Simulation summary

r2SCAN predicts that RaNiO3 (P63/mmc) has a K_0 of 122 GPa. r2SCAN+rVV10 gives In3 K1 Se4 (I422) a K_0 of 27 GPa. r2SCAN gives Ba1 Cd17 Pb1 (R3m) a K_0 of 49 GPa. r2SCAN predicts that B6 Nb2 V1 (R-3m) has a K_0 of 272 GPa. r2SCAN+rVV10 gives In1 Sb7 Sn4 (P-3m1) a K_0 of 45 GPa. r2SCAN gives Nb7 Zr1 (P4/mmm) a K_0 of 158 GPa. r2SCAN+rVV10 gives Be1 Li1 P1 (R3m) a K_0 of 80 GPa. r2SCAN predicts that Mo7 N6 (R-3m) has a K_0 of 358 GPa. r2SCAN predicts that N2 O1 Sn1 Zn2 (I-4m2) has a K_0 of 151 GPa. r2SCAN+U predicts that F1 Ni2 O4 V1 (P2_1/c) has a K_0 of 83 GPa. r2SCAN+rVV10 gives Cd1 Cs2 Ge1 Se4 (I-42m) a K_0 of 24 GPa. r2SCAN+rVV10 gives Bi1 Se2 Y1 (R-3m) a K_0 of 50 GPa. r2SCAN gives Be2MoO4 (Pnma) a K_0 of 101 GPa. r2SCAN+rVV10 gives Ga2 Li1 Ni1 (Fm-3m) a K_0 of 112 GPa. r2SCAN gives NaVMo2Se6 (P63/mcm) a K_0 of 39 GPa. r2SCAN+rVV10 gives Cd1 Nb2 Ru4 Sn1 (I4_1/amd) a K_0 of 239 GPa.